First-principles data

[PBEsol with ACBN0's U's] CaNiF6 (R-3, #148): theoretical E_g (ACBN0) = 2.71 eV
[PBEsol with ACBN0's U's] γ-Fe2WO6: theoretical E_g (ACBN0) = 1.40 eV